Formula  System  Theory  Remark  Result
a Ga dangling bond (backed by three N) with Si in place of the Ga near the interface of SiO2 on the polar faces of GaN  0.6 Å into the GaN from interface 1, the Ga face, (0001), of GaN against SiO2  HISS  one site in one model; the same calculation in HSE06 missed its lab check  transition level above valence band of GaN (+2/+1) 2.32 eV; transition level above valence band of GaN (+1/0) 3.30 eV
N dangling bond bonded to three Ga, close to the interface of Si3N4 on polar GaN faces  at a depth of 1.0 Å in GaN, measured from interface 2 between its N face (000-1) and Si3N4  HSE06  one site in one model; a metastable level; the defect moves or rebonds away from this site; a nearby site is lower; a lower state of another sort isn't counted; this method failed its lab check on Si and SiC  transition level above valence band of GaN (+1/0) 1.91 eV; transition level below conduction band of GaN (+1/0) 1.30 eV; transition level above valence band of amorphous Si3N4 (+1/0) 1.63 eV; transition level below conduction band of amorphous Si3N4 (+1/0) 2.82 eV; transition level above valence band of GaN (0/-1) 0.84 eV; transition level below conduction band of GaN (0/-1) 2.38 eV
near-interface H interstitial at coherently strained Al$_{0.25}$Ga$_{0.75}$N on GaN(0001)  0.1 Å into the Al0.25Ga0.75N from interface 2, the N face, (000-1), of GaN against Al0.25Ga0.75N, bonded to 1 Ga + 1 N at charge +1, bonded to 1 Al + 2 Ga at charge -1  r²SCAN  one site in one model; a metastable level in HSE06; the same calculation in HSE06 missed its lab check  transition level above valence band of GaN (0/-1) 1.38 eV
N dangling bond (backed by three Ga) with added F near the interface of Al2O3 on GaN(0001)  depth 1.3 Å in the GaN, N-polar (000$\bar{1}$) face against Al$_2$O$_3$, interface 2  TASK  one site in one model; a lower structure may be missing; the passivant doesn't stay bonded at the defect; the defect moves or rebonds away from this site; the same calculation in HSE06 missed its lab check  transition level above valence band of GaN (0/-1) 0.69 eV; transition level above valence band of GaN (-1/-2) 1.43 eV